DFT results

When the (010) surface of PdNiSi2 (Pmc21) (17.5 Å film) is calculated with PBEsol, the surface energy is 2.04 J/m^2.
We ran PBEsol on the (110) surface of rock-salt YN (Fm-3m) (6.9 Å film) and found that its surface energy is 2.19 J/m^2.
When the (0 0 1) surface plane of orthorhombic titanium(II) selenide (TiSe) (Pnma) (12.5 Å slab) is calculated with LDA (remark: doubtful: it includes the strain energy of another functional's geometry), the surface energy is 1.44 J/m^2.
When the (1 1 0) surface plane of tetragonal TiAu4 (I4/m) (4.6 Å slab) is calculated with SevenNet-0 (machine-learned potential), the surface energy is 0.67 J/m^2.
When the (100) surface of RbNiFeAs2 (I-4m2) (5.7 Å film) is calculated with SevenNet-0 (machine-learned potential), the surface energy is 0.75 J/m^2.
When the (11-20) surface of AgInAsI (R3m) (8.6 Å film) is calculated with LDA, the surface energy is 0.39 J/m^2.
When the (11-20) surface plane of rhombohedral NiCu3 (R-3m) (3.7 Å slab) is calculated with r²SCAN (remark: doubtful: it includes the strain energy of another functional's geometry), the surface energy is 1.97 J/m^2.
When the (010) surface of marcasite FeTe2 (Pnnm) (6.2 Å film) is calculated with PBEsol (remark: doubtful), the surface energy is 1.08 J/m^2.
When the (0 1 0) surface plane of monoclinic HgZn3S4 (Cm) (5.9 Å slab) is calculated with PBEsol+D3(BJ) (remark: doubtful: it includes the strain energy of another functional's geometry), the surface energy is 0.72 J/m^2.
When the (001) surface of CsAlBr4 (Pnma) (15.4 Å film) is calculated with PET-OMAD-S (machine-learned potential), the surface energy is 0.03 J/m^2.
When the (1 1 0) surface plane of B2 cobalt monoaluminide (8.0 Å slab) is calculated with PBEsol, the surface energy is 2.43 J/m^2.
We ran PBE on the (11-20) surface of CuPt-ordered GaAlAs2 (R3m) (8.0 Å film) (remark: doubtful: it includes the strain energy of another functional's geometry) and found that its surface energy is 0.63 J/m^2.
We ran PBE on the (1 1 1) surface plane of cubic Al2Ti (Fm-3m) (10.7 Å slab) (remark: doubtful: the cells may differ in a second way, such as a distortion that only some of them made, so their differences needn't come from the stated change) and found that its surface energy is 0.62 J/m^2.
We ran PBE on the (100) surface of TaNbN2 (Imm2) (10.1 Å film) (remark: doubtful: it includes the strain energy of another functional's geometry) and found that its surface energy is 3.25 J/m^2.
We ran MACE-MPA-0 (machine-learned potential) on the (1 1 0) surface plane of alpha-elemental iron (5.9 Å slab) and found that its surface energy is 2.39 J/m^2. Experiment gives Fe (Im-3m) a mean surface energy of 1.95 J/m² (in ultra high vacuum or helium).
We ran WC on the (110) surface of CoCuAl (I4mm) (4.0 Å film) (remark: doubtful: it includes the strain energy of another functional's geometry) and found that its surface energy is 2.06 J/m^2.
When the (0 1 0) surface plane of monoclinic AgSe (C2/c) (8.2 Å slab) is calculated with PBE (remark: doubtful: it includes the strain energy of another functional's geometry), the surface energy is 0.52 J/m^2.
We ran MACE-MPA-0 (machine-learned potential) on the (0 0 1) surface plane of tetragonal AuSn2 (I4/mmm) (6.5 Å slab) and found that its surface energy is 0.29 J/m^2.
We ran PBEsol on the (0 0 1) surface plane of B27 titanium monosilicide (5.0 Å slab) (remark: doubtful: it includes the strain energy of another functional's geometry) and found that its surface energy is 2.64 J/m^2.
When the (001) surface of BiSeCl (Pnma) (7.5 Å film) is calculated with PET-OMat-S (machine-learned potential), the surface energy is 0.07 J/m^2.
We ran PET-OMat-S (machine-learned potential) on the (11-20) surface plane of hexagonal Ti2CS (P63/mmc) (7.9 Å slab) and found that its surface energy is 2.15 J/m^2.
When the (1 0 0) surface plane of orthorhombic CsRbO2 (Imm2) (8.4 Å slab) is calculated with PBEsol, the surface energy is 0.37 J/m^2.
We ran PBE on the (1 1 0) surface plane of cubic Sc2PtZn (Fm-3m) (6.9 Å slab) (remark: doubtful: it includes the strain energy of another functional's geometry) and found that its surface energy is 1.21 J/m^2.
When the (11-20) surface plane of rhombohedral ScInO3 (R3c) (5.4 Å slab) is calculated with vdW-DF (remark: doubtful: it includes the strain energy of another functional's geometry), the surface energy is 1.36 J/m^2.